Calculated properties

wurtzite AlN (P63mc), O on N's site next to a vacancy of N, charge -1, Cs symmetry by HSE06 at r²SCAN's lattice -> average O–Al bond length over 2 bonds to the defect O 1.820 Å